First-principles data

Compound & System & Functional & Calculated E$_{g}$ [eV] \\
\hline
MnP-type vanadium monosulfide & applied [001]–[100] shear of +1.5% & DFT (PBEsol) & 0.00 \\